Simulation summary

At the GGA-PBEsol level, the (10-10) surface of Sc2In [P63/mmc] (4.3 Å film) shows a density of states within about 0.2 eV of the Fermi level of 1.488 states/eV per atom.
According to GGA-PBE, an AlGa2As3(1 0 0) slab [No. 44] (6.1-Å-thick slab) has a mean distance to the nearest neighbour of 2.479 Å, a distance between the film's outermost nuclei of 4.555 Å and a shortest distance between two atoms of 2.458 Å.
According to DFT-LDA, MoNb [No. 166] has a density of states within about 0.4 eV of the Fermi level of 0.655 states/eV per atom.
At the GGA-PBEsol level, CdPbS2 [No. 166] shows a lattice constant a of 4.000 Å and a lattice constant c of 19.54 Å.